## a-InGaZnO4 (cooling rate 3 K/ps), O atom (bonded to 1 In, 1 Ga and 1 Zn at 1.84 to 2.20 Å) (the lower in coupling of 2 such), undefected host, quenched structure no. 6
r2SCAN with semicore states results
remark: such values missed their lab check; a learned potential made the glass; the sign means little, as η is near 1
¹⁷O QCC (C_Q): -2.98 MHz